Relaxed structures from a DFT study of the Se vacancy at the perfect screw dislocation in ZnSe (F-43m)

They can include metastable forms and reference structures, such as a clean host or a free molecule. Learned potentials proposed many of the starting structures, and made any amorphous part.

The defect in the dipole's cell (Se287Zn288, charge +2), relaxed in r2SCAN:
575
Lattice="21.2817 -19.6264 2.0022 20.5827 19.6264 -2.0039 0 0 16.0278" pbc="T T T"
Zn 30.05 10.235 -0.971
Se 13.775 9.358 -0.828
Zn 13.799 6.896 -0.685
Zn 27.664 7.012 -0.666
Se 27.722 9.445 -0.72
Zn 16.093 10.166 -0.664
Se 16.083 12.624 -0.704
Se 20.749 9.393 -0.558
Zn 23.052 10.236 -0.575
Se 23.056 12.687 -0.557
Zn 18.396 13.445 -0.574
Zn 25.368 13.519 -0.632
Se 18.456 6.096 -0.499
Se 25.389 6.187 -0.484
Zn 20.754 6.943 -0.453
Se 18.375 15.9 -0.47
Zn 20.681 16.74 -0.407
Zn 18.488 3.642 -0.293
Zn 25.418 3.769 -0.252
Se 23.163 2.867 -0.194
Se 20.591 19.189 -0.155
Se 20.996 -0.426 0.126
Zn 16.356 0.351 0.092
Se 14.092 -0.507 0.184
Zn 23.277 0.423 0.17
Se 5.661 2.912 0.293
Se 18.743 -3.723 0.391
Zn 21.038 -2.879 0.363
Se 27.954 -0.376 0.398
Zn 35.875 3.584 0.369
Se 25.684 -3.662 0.476
Zn 14.107 -2.927 0.547
Se 33.488 2.74 0.492
Zn 27.987 -2.88 0.612
Zn 7.933 3.788 0.578
Se 7.96 6.217 0.717
Se 30.382 -6.941 0.82
Zn 30.311 -0.161 0.753
Zn 11.8 -6.167 0.898
Se 11.799 -3.735 0.933
Se 32.68 -3.668 0.885
Zn 31.243 6.909 0.91
Zn 32.701 -6.144 0.998
Se 10.285 9.391 0.964
Se 31.217 9.351 0.983
Se 9.463 -6.948 1.147
Zn 10.306 6.931 1.07
Zn 12.608 10.186 1.144
Zn 34.998 -2.92 1.332
Se 12.685 2.726 1.333
Se 28.908 6.103 1.276
Zn 26.539 10.267 1.299
Se 26.55 12.713 1.349
Zn 14.91 13.431 1.282
Zn 7.102 -2.858 1.412
Se 14.964 6.06 1.354
Se 17.262 9.354 1.357
Se 24.231 9.433 1.426
Zn 19.57 10.189 1.438
Se 19.567 12.645 1.431
Se 4.771 -3.652 1.517
Zn 17.272 6.895 1.479
Zn 24.216 6.99 1.535
Zn 21.876 13.482 1.455
Se 34.958 -0.46 1.563
Zn 14.985 3.589 1.553
Se 21.931 6.132 1.569
Se 21.856 15.936 1.579
Se 19.682 2.829 1.747
Se 6.897 -0.383 1.795
Zn 37.266 0.353 1.806
Se 26.497 2.828 1.808
Zn 21.965 3.686 1.782
Zn 2.295 0.425 1.873
Se 17.531 -0.469 2.12
Zn 12.797 0.289 2.096
Zn 19.809 0.387 2.099
Zn 28.581 3.877 2.091
Se 20.015 -16.804 2.226
Zn 22.313 -15.943 2.231
Se 24.442 -0.413 2.22
Zn 9.007 0.625 2.227
Se 37.091 2.778 2.302
Zn 4.486 3.732 2.308
Se 22.28 -13.497 2.425
Se 22.202 -3.697 2.388
Zn 17.565 -2.916 2.384
Zn 26.729 0.392 2.353
Zn 17.629 -12.736 2.475
Zn 24.584 -12.65 2.497
Zn 19.927 -9.44 2.527
Se 19.918 -6.989 2.516
Zn 22.223 -6.151 2.515
Se 15.272 -3.764 2.542
Zn 24.499 -2.87 2.456
Se 15.3 -13.583 2.581
Se 17.614 -10.287 2.587
Se 24.576 -10.2 2.565
Se 26.88 -6.923 2.638
Zn 15.277 -6.204 2.632
Se 9.147 3 2.606
Zn 26.887 -9.378 2.698
Se 29.191 -3.677 2.654
Zn 12.967 -9.458 2.789
Zn 29.203 -6.147 2.796
Se 31.573 -0.503 2.785
Zn 32.365 3.683 2.792
Se 12.958 -7.018 2.87
Zn 31.538 -2.977 2.912
Se 32.409 6.099 2.859
Se 33.87 -6.976 3.038
Zn 10.649 -2.854 2.964
Zn 30.051 10.22 3.033
Se 11.475 6.087 3.121
Zn 8.294 -6.099 3.189
Se 10.778 -0.457 3.237
Zn 11.528 3.626 3.237
Se 13.773 9.356 3.181
Se 36.179 -3.736 3.337
Zn 13.799 6.894 3.322
Zn 27.709 6.994 3.331
Se 27.725 9.425 3.269
Zn 16.091 10.163 3.342
Se 16.082 12.621 3.298
Se 8.303 -3.641 3.357
Se 20.748 9.391 3.45
Zn 23.051 10.236 3.434
Se 23.053 12.687 3.45
Zn 18.395 13.444 3.431
Zn 25.367 13.517 3.374
Zn 38.491 -2.918 3.539
Se 18.454 6.094 3.51
Se 25.412 6.151 3.523
Se 18.376 15.9 3.534
Zn 3.582 -2.855 3.551
Zn 33.855 0.376 3.612
Se 16.198 2.784 3.615
Se 30.123 2.823 3.564
Zn 20.752 6.938 3.561
Zn 20.681 16.742 3.599
Zn 18.489 3.64 3.717
Se 38.421 -0.469 3.793
Se 3.461 -0.404 3.845
Zn 5.723 0.489 3.848
Se 23.111 2.85 3.832
Zn 25.366 3.712 3.815
Se 20.597 19.191 3.848
Zn 40.715 0.387 3.872
Se 20.975 -0.439 4.135
Zn 16.354 0.349 4.1
Se 23.482 -16.762 4.212
Zn 18.825 -15.986 4.248
Se 14.091 -0.509 4.191
Zn 23.255 0.409 4.185
Se 5.663 2.911 4.298
Zn 21.107 -12.692 4.436
Se 18.732 -3.732 4.398
Zn 21.026 -2.888 4.373
Se 27.932 -0.405 4.389
Zn 35.924 3.594 4.37
Se 18.795 -13.541 4.458
Se 25.756 -13.453 4.501
Se 21.094 -10.242 4.526
Se 23.396 -6.949 4.53
Zn 18.75 -6.18 4.518
Se 25.689 -3.666 4.482
Zn 30.209 0.396 4.535
Zn 14.173 -12.731 4.632
Zn 16.454 -9.465 4.606
Zn 23.403 -9.402 4.561
Se 16.443 -7.021 4.624
Zn 25.704 -6.126 4.62
Zn 14.104 -2.93 4.554
Zn 28.004 -2.882 4.623
Se 33.625 2.702 4.567
Zn 7.935 3.787 4.585
Zn 28.06 -12.62 4.703
Se 28.061 -10.175 4.721
Se 7.96 6.215 4.724
Se 14.132 -10.29 4.762
Se 30.38 -6.957 4.832
Zn 30.394 -9.418 4.939
Zn 11.797 -6.174 4.905
Se 11.797 -3.74 4.939
Se 32.712 -3.735 4.947
Zn 31.209 6.951 4.916
Zn 32.71 -6.195 5.031
Se 10.286 9.387 4.974
Se 31.219 9.389 5.004
Se 9.462 -6.958 5.149
Zn 10.305 6.928 5.079
Zn 12.61 10.173 5.162
Zn 35.028 -2.953 5.344
Se 12.686 2.727 5.341
Se 28.9 6.155 5.309
Zn 26.546 10.255 5.298
Se 26.552 12.706 5.348
Zn 14.92 13.414 5.295
Zn 7.1 -2.858 5.418
Se 14.963 6.06 5.364
Se 17.261 9.355 5.365
Se 24.236 9.427 5.427
Zn 19.569 10.19 5.445
Se 19.565 12.646 5.438
Se 4.769 -3.653 5.524
Zn 17.272 6.896 5.489
Zn 24.234 6.981 5.527
Zn 21.874 13.484 5.462
Se 34.994 -0.505 5.605
Zn 14.986 3.59 5.562
Zn 28.899 3.721 5.593
Se 21.939 6.132 5.577
Se 21.853 15.939 5.588
Se 6.896 -0.383 5.803
Zn 37.282 0.349 5.827
Se 19.674 2.828 5.764
Se 26.617 2.879 5.796
Zn 21.955 3.686 5.814
Zn 2.299 0.429 5.878
Se 17.527 -0.47 6.129
Zn 12.798 0.289 6.103
Zn 19.803 0.386 6.11
Se 20.009 -16.801 6.218
Zn 22.309 -15.941 6.231
Se 24.448 -0.402 6.221
Zn 9.006 0.625 6.236
Zn 26.724 0.453 6.317
Se 37.13 2.777 6.312
Zn 4.491 3.737 6.311
Se 22.279 -13.495 6.428
Se 22.207 -3.692 6.393
Zn 17.564 -2.915 6.392
Zn 17.634 -12.73 6.487
Zn 24.584 -12.647 6.503
Zn 19.928 -9.437 6.534
Se 19.919 -6.986 6.523
Zn 22.224 -6.146 6.522
Se 15.272 -3.761 6.55
Zn 24.506 -2.859 6.456
Se 15.317 -13.58 6.598
Se 17.617 -10.282 6.594
Se 24.578 -10.197 6.571
Se 26.887 -6.916 6.643
Zn 15.279 -6.201 6.639
Se 31.536 -0.387 6.633
Se 9.146 3 6.615
Zn 26.889 -9.371 6.704
Se 29.2 -3.661 6.659
Zn 12.971 -9.451 6.798
Zn 29.21 -6.13 6.802
Zn 32.396 3.66 6.778
Se 32.408 6.094 6.844
Se 12.962 -7.011 6.878
Zn 31.517 -2.856 6.87
Zn 10.649 -2.855 6.969
Zn 30.044 10.245 7.043
Se 33.878 -6.994 7.067
Se 11.474 6.088 7.13
Zn 8.294 -6.1 7.191
Se 10.778 -0.458 7.243
Zn 11.527 3.627 7.245
Se 13.775 9.355 7.198
Zn 13.799 6.893 7.333
Zn 27.713 6.998 7.329
Se 27.724 9.44 7.28
Se 16.085 12.619 7.317
Se 36.194 -3.758 7.356
Se 8.303 -3.641 7.361
Zn 16.094 10.162 7.353
Zn 23.056 10.233 7.435
Zn 18.396 13.444 7.443
Zn 25.368 13.522 7.37
Se 18.459 6.096 7.517
Se 25.418 6.166 7.531
Se 20.75 9.393 7.455
Se 23.056 12.686 7.453
Zn 3.579 -2.85 7.557
Zn 38.5 -2.927 7.55
Zn 33.767 0.36 7.593
Se 16.198 2.787 7.626
Se 30.124 2.88 7.564
Zn 20.758 6.941 7.564
Se 18.376 15.899 7.551
Zn 20.681 16.743 7.611
Zn 18.489 3.643 7.732
Se 38.443 -0.477 7.805
Se 23.167 2.866 7.832
Zn 25.446 3.727 7.782
Se 3.458 -0.399 7.854
Zn 40.731 0.387 7.881
Zn 5.721 0.493 7.855
Se 20.593 19.192 7.867
Se 20.984 -0.43 8.142
Zn 16.357 0.351 8.111
Se 23.488 -16.757 8.21
Se 14.093 -0.505 8.2
Zn 23.263 0.424 8.183
Zn 18.85 -15.983 8.257
Se 5.66 2.915 8.306
Zn 21.117 -12.686 8.444
Se 18.739 -3.725 8.405
Zn 21.034 -2.88 8.377
Se 27.946 -0.377 8.362
Zn 30.214 0.486 8.417
Zn 35.954 3.603 8.362
Se 18.81 -13.537 8.465
Se 25.759 -13.448 8.506
Se 21.101 -10.236 8.532
Se 23.403 -6.941 8.536
Zn 18.754 -6.174 8.525
Se 25.698 -3.654 8.484
Zn 14.164 -12.73 8.635
Zn 16.458 -9.46 8.613
Zn 23.409 -9.394 8.568
Se 16.448 -7.016 8.631
Zn 25.711 -6.113 8.623
Zn 14.107 -2.925 8.561
Zn 28.008 -2.85 8.616
Se 33.655 2.714 8.575
Zn 7.932 3.792 8.591
Zn 28.063 -12.613 8.709
Se 28.065 -10.167 8.727
Se 7.961 6.221 8.731
Se 14.137 -10.287 8.769
Se 30.383 -6.944 8.837
Zn 30.397 -9.406 8.945
Zn 11.8 -6.165 8.912
Se 11.799 -3.732 8.946
Se 32.695 -3.681 8.92
Zn 31.217 6.967 8.883
Zn 32.702 -6.148 9.026
Se 10.286 9.397 8.981
Se 31.225 9.405 9.004
Zn 10.306 6.936 9.085
Se 9.462 -6.937 9.158
Zn 12.607 10.197 9.166
Zn 35.021 -2.95 9.341
Se 12.685 2.729 9.349
Se 28.907 6.192 9.322
Zn 26.538 10.285 9.287
Zn 14.914 13.428 9.304
Zn 7.101 -2.855 9.422
Se 14.965 6.061 9.371
Se 17.265 9.356 9.375
Se 24.237 9.434 9.434
Se 19.57 12.646 9.447
Se 26.55 12.73 9.353
Se 4.77 -3.648 9.526
Zn 28.92 3.757 9.526
Zn 17.273 6.898 9.494
Zn 24.236 6.986 9.526
Zn 19.573 10.191 9.451
Zn 21.88 13.483 9.467
Se 34.998 -0.502 9.569
Zn 14.984 3.591 9.57
Se 21.944 6.137 9.583
Se 21.857 15.937 9.595
Se 6.897 -0.379 9.808
Zn 37.289 0.344 9.823
Se 19.698 2.835 9.77
Se 26.648 2.9 9.811
Zn 21.986 3.69 9.805
Zn 2.296 0.43 9.891
Se 17.539 -0.462 10.138
Zn 12.799 0.293 10.11
Zn 19.818 0.393 10.119
Se 20.042 -16.799 10.219
Zn 22.333 -15.935 10.236
Se 24.46 -0.391 10.222
Zn 9.007 0.63 10.241
Zn 26.736 0.467 10.285
Se 37.186 2.78 10.285
Zn 4.489 3.738 10.323
Se 22.29 -13.489 10.436
Se 22.215 -3.683 10.399
Zn 17.572 -2.909 10.399
Zn 17.649 -12.722 10.49
Zn 24.592 -12.64 10.51
Zn 19.936 -9.429 10.54
Se 19.927 -6.978 10.529
Zn 22.231 -6.138 10.527
Zn 24.514 -2.849 10.456
Se 15.332 -13.571 10.596
Se 17.626 -10.274 10.6
Se 24.584 -10.19 10.578
Se 26.891 -6.906 10.649
Zn 15.285 -6.193 10.644
Se 15.279 -3.754 10.556
Se 31.536 -0.351 10.635
Se 9.145 3.004 10.62
Zn 26.894 -9.362 10.71
Se 29.204 -3.644 10.656
Zn 32.465 3.7 10.674
Zn 12.977 -9.44 10.798
Zn 29.213 -6.114 10.804
Se 32.429 6.12 10.818
Se 12.967 -7.001 10.884
Zn 31.517 -2.821 10.861
Zn 10.652 -2.847 10.976
Zn 30.054 10.26 11.04
Se 33.868 -6.964 11.068
Se 11.475 6.091 11.135
Zn 8.295 -6.086 11.199
Se 13.775 9.361 11.196
Se 10.779 -0.451 11.251
Zn 11.526 3.63 11.251
Zn 13.799 6.898 11.336
Zn 27.697 7.081 11.293
Se 27.718 9.5 11.279
Se 16.084 12.624 11.321
Se 36.178 -3.742 11.368
Se 8.305 -3.629 11.369
Zn 16.094 10.167 11.358
Zn 23.057 10.239 11.439
Zn 18.398 13.445 11.448
Zn 25.371 13.519 11.386
Se 18.458 6.098 11.522
Se 25.429 6.178 11.538
Se 20.753 9.395 11.462
Se 23.058 12.689 11.462
Zn 3.583 -2.854 11.564
Zn 38.488 -2.922 11.561
Zn 33.782 0.266 11.571
Se 16.202 2.789 11.629
Se 30.173 2.904 11.565
Zn 20.755 6.944 11.566
Se 18.375 15.899 11.555
Zn 20.681 16.741 11.615
Zn 18.493 3.645 11.729
Se 38.417 -0.472 11.824
Se 23.184 2.871 11.844
Zn 25.45 3.734 11.783
Se 3.461 -0.402 11.862
Zn 40.711 0.388 11.895
Zn 5.723 0.493 11.862
Se 20.592 19.19 11.869
Zn 16.359 0.354 12.115
Se 23.486 -16.756 12.228
Se 14.095 -0.502 12.205
Se 21.006 -0.421 12.152
Zn 23.292 0.427 12.194
Zn 18.896 -15.974 12.253
Se 27.942 -0.379 12.347
Se 5.661 2.914 12.314
Zn 36.07 3.626 12.32
Se 18.747 -3.718 12.412
Zn 21.043 -2.873 12.384
Zn 30.184 0.506 12.4
Se 33.772 2.722 12.429
Se 18.821 -13.529 12.471
Se 25.76 -13.445 12.515
Zn 21.127 -12.678 12.45
Se 21.107 -10.229 12.539
Se 23.407 -6.935 12.543
Zn 18.761 -6.167 12.53
Se 25.7 -3.646 12.491
Zn 14.194 -12.714 12.628
Zn 16.468 -9.45 12.617
Zn 23.415 -9.389 12.575
Se 16.455 -7.007 12.637
Zn 25.714 -6.108 12.63
Zn 14.111 -2.922 12.567
Zn 28.013 -2.857 12.618
Zn 7.933 3.792 12.599
Zn 28.064 -12.609 12.716
Se 28.067 -10.162 12.734
Se 7.961 6.221 12.738
Se 14.146 -10.274 12.771
Se 30.381 -6.93 12.843
Zn 31.275 6.988 12.848
Zn 11.805 -6.156 12.916
Se 32.679 -3.646 12.928
Zn 30.398 -9.397 12.952
Zn 32.695 -6.125 13.035
Se 11.802 -3.725 12.953
Zn 28.668 4.007 13.039
Se 10.287 9.396 12.985
Se 31.233 9.417 13.006
Zn 10.306 6.935 13.091
Se 9.466 -6.925 13.165
Zn 12.608 10.192 13.167
Se 28.911 6.329 13.308
Zn 26.543 10.274 13.32
Zn 14.914 13.432 13.308
Zn 7.103 -2.855 13.432
Zn 35.011 -2.936 13.36
Se 12.685 2.729 13.354
Se 14.964 6.062 13.375
Se 17.264 9.356 13.38
Se 24.235 9.441 13.443
Se 26.552 12.721 13.371
Se 4.772 -3.65 13.537
Zn 17.272 6.898 13.5
Zn 24.222 7 13.517
Zn 19.573 10.191 13.457
Se 19.569 12.646 13.453
Zn 21.878 13.482 13.476
Se 34.943 -0.484 13.611
Zn 14.984 3.592 13.573
Se 21.937 6.138 13.586
Se 21.857 15.936 13.601
Se 6.897 -0.38 13.816
Zn 37.247 0.359 13.836
Se 19.69 2.834 13.77
Se 26.704 2.91 13.846
Zn 21.972 3.692 13.804
Zn 2.296 0.427 13.896
Se 17.539 -0.462 14.142
Zn 12.798 0.292 14.116
Zn 19.817 0.393 14.121
Se 20.021 -16.799 14.249
Se 24.499 -0.374 14.244
Zn 9.007 0.628 14.248
Zn 22.319 -15.939 14.254
Zn 26.794 0.447 14.295
Se 37.112 2.785 14.344
Zn 4.488 3.735 14.33
Se 22.286 -13.491 14.445
Se 22.223 -3.675 14.407
Zn 17.573 -2.908 14.405
Zn 17.661 -12.71 14.496
Zn 24.59 -12.642 14.518
Zn 19.942 -9.423 14.546
Se 19.93 -6.973 14.536
Zn 22.235 -6.132 14.534
Zn 24.523 -2.841 14.465
Zn 33.022 3.807 14.456
Se 15.342 -13.557 14.6
Se 17.631 -10.266 14.606
Se 24.584 -10.191 14.585
Se 15.28 -3.752 14.562
Se 9.146 3.003 14.626
Zn 26.895 -9.361 14.718
Se 26.894 -6.903 14.656
Zn 15.289 -6.191 14.65
Se 29.199 -3.629 14.671
Se 31.453 -0.238 14.707
Zn 12.985 -9.428 14.798
Zn 29.216 -6.109 14.816
Se 32.407 6.094 14.811
Se 12.97 -6.993 14.89
Zn 31.507 -2.774 14.859
Zn 10.651 -2.85 14.985
Se 33.872 -6.969 15.061
Se 11.475 6.09 15.141
Zn 8.297 -6.093 15.211
Se 10.778 -0.453 15.259
Zn 11.527 3.628 15.258
Se 36.177 -3.736 15.374
Se 8.305 -3.635 15.379
Zn 3.583 -2.855 15.572
Zn 38.489 -2.921 15.564
Zn 33.731 0.381 15.606
Se 16.198 2.786 15.634
Se 38.416 -0.47 15.814
Se 3.46 -0.403 15.868
Zn 40.711 0.384 15.895
Zn 5.722 0.49 15.869
Se 23.484 -16.76 16.236
Zn 18.844 -15.985 16.284
Se 18.806 -13.538 16.482
Se 25.758 -13.449 16.523
Zn 21.116 -12.688 16.459
Se 21.1 -10.238 16.547
Se 23.4 -6.944 16.55
Zn 18.758 -6.172 16.538
Zn 14.185 -12.698 16.637
Zn 16.468 -9.454 16.625
Zn 23.408 -9.398 16.582
Se 16.451 -7.011 16.645
Zn 25.709 -6.125 16.639
Zn 28.062 -12.614 16.723
Se 28.065 -10.167 16.741
Se 14.14 -10.27 16.777
Zn 30.397 -9.406 16.957
